Simulation summary

r²SCAN with HSE06 band edges gives HfSi2 on ZnTe(001) (remark: this method failed a lab check: a barrier's change between two contacts on one III–V crystal; this method failed a lab check: a barrier's change between two nitrides or other such compounds on Si or Ge) an n-type Schottky barrier height of 1.14 eV and a p-type Schottky barrier height of 0.82 eV.

r²SCAN+rVV10 with HSE06 band edges predicts that Mo(110) on Al2O3(100) (β-gallia structure) has an n-type Schottky barrier height of 2.18 eV.

r²SCAN+rVV10 with HSE06 band edges predicts that a film of ZrIr3(111) on HfS2(0001) (remark: this method failed a lab check: a barrier's change between two metals on one substrate) has an n-type Schottky barrier height of 0.24 eV and a p-type Schottky barrier height of 1.60 eV.

r²SCAN with HSE06 band edges predicts that Cr on AlSb(001) (remark: this method failed a lab check: a barrier's change between two contacts on one III–V crystal; this method failed a lab check: a barrier's change between two nitrides or other such compounds on Si or Ge) has an n-type Schottky barrier height of 1.07 eV and a p-type Schottky barrier height of 0.50 eV.

r²SCAN with hybrid band edges predicts that a film of a-Ti0.9Zn0.1O1.38N0.35 on GaN (remark: a learned potential made the glass; this method failed a lab check: barrier for electrons) has a conduction band offset of the insulator with respect to the semiconductor of 0.316 eV.

r²SCAN+rVV10 with HSE06 band edges predicts that Sn(100)/La2SiO5(−101) has an n-type Schottky barrier height of 2.86 eV.

r²SCAN with HSE06 band edges gives a film of Zr3Ir on ZnO(10-10) (remark: this method failed its lab check) an n-type Schottky barrier height of -0.25 eV and a p-type Schottky barrier height of 2.75 eV.

r²SCAN+rVV10 with HSE06 band edges gives monolayer SnS on Ta(110) (remark: the sheet didn't stay whole; this method failed a lab check: a barrier's change between two contacts, against spectra) an n-type Schottky barrier height of 1.095 eV and a p-type Schottky barrier height of 1.042 eV.

r²SCAN with hybrid band edges gives a film of a-Dy0.7Zr0.3O1.41N0.16 on InSb (remark: a learned potential made the glass; this method failed its lab check; 4f levels left out) a conduction band offset of the insulator with respect to the semiconductor of 2.885 eV and a valence band offset of the semiconductor with respect to the insulator of 1.721 eV.

r²SCAN with hybrid band edges predicts that a film of a-Ta0.8Hf0.2O2.4 on GaN (remark: a learned potential made the glass; this method failed a lab check: barrier for electrons) has a conduction band offset of the insulator with respect to the semiconductor of 1.303 eV.

r²SCAN with hybrid band edges predicts that a film of a-Ta0.6Ti0.4O2.3 on InGaAs2 (remark: a learned potential made the glass; this method failed its lab check) has a conduction band offset of the insulator with respect to the semiconductor of 1.822 eV and a valence band offset of the semiconductor with respect to the insulator of 2.96 eV.

r²SCAN with HSE06 band edges gives a film of Y5Ge3 on AlGaN2(0001) (remark: this method failed its lab check) an n-type Schottky barrier height of 0.47 eV and a p-type Schottky barrier height of 3.71 eV.

r²SCAN with HSE06 band edges gives a film of Lu3Si5 on Si(111), with segregated O (remark: this method failed its lab check) an n-type Schottky barrier height of 0.12 eV and a p-type Schottky barrier height of 1.00 eV.

r²SCAN+rVV10 with HSE06 band edges predicts that Rh(001)/Sc2Si2O7(110) has an n-type Schottky barrier height of 2.36 eV.

r²SCAN with HSE06 band edges predicts that a film of NbIr on O-terminated diamond(001) (remark: this method failed its lab check) has an n-type Schottky barrier height of 3.16 eV and a p-type Schottky barrier height of 2.13 eV.

r²SCAN+rVV10 with HSE06 band edges predicts that a film of RuAl(110) on Cu2O(110) (remark: this method failed a lab check: a barrier's change between two metals on one substrate) has an n-type Schottky barrier height of 0.99 eV and a p-type Schottky barrier height of 0.96 eV.

r²SCAN with HSE06 band edges predicts that a film of Cr3Si on 3C-SiC(110) (remark: this method failed its lab check) has an n-type Schottky barrier height of 0.86 eV and a p-type Schottky barrier height of 1.36 eV.

r²SCAN+rVV10 with HSE06 band edges gives a film of tetragonal YSi2(101) on Tb2O2Te(102) (remark: this method failed a lab check: a barrier's change between two metals on one substrate; 4f levels left out) an n-type Schottky barrier height of 0.23 eV and a p-type Schottky barrier height of 1.54 eV.

r²SCAN with HSE06 band edges gives a film of Ba on N-terminated diamond(110) (remark: this method failed its lab check) an n-type Schottky barrier height of 2.41 eV and a p-type Schottky barrier height of 2.88 eV.

r²SCAN+rVV10 with HSE06 band edges predicts that Immm V3B4(110) on R-3m BaNiF6(11-20) (remark: this method failed a lab check: a barrier's change between two metals on one substrate) has an n-type Schottky barrier height of 0.48 eV and a p-type Schottky barrier height of 3.50 eV.

r²SCAN with HSE06 band edges predicts that RuGa on InGaP2(001) (remark: this method failed its lab check) has an n-type Schottky barrier height of 0.85 eV and a p-type Schottky barrier height of 0.88 eV.

r²SCAN+rVV10 with HSE06 band edges gives a film of In(110) on LuVO4(110) (remark: this method failed a lab check: a barrier's change between two metals on one substrate) an n-type Schottky barrier height of 0.44 eV and a p-type Schottky barrier height of 3.98 eV.

r²SCAN+rVV10 with HSE06 band edges gives a film of Ti3B4(001) on BaPdS2(110) (remark: this method failed a lab check: a barrier's change between two metals on one substrate) an n-type Schottky barrier height of -0.14 eV and a p-type Schottky barrier height of 1.34 eV.

r²SCAN+rVV10 with HSE06 band edges gives Cu(001)/AlN(10−10) an n-type Schottky barrier height of 3.09 eV.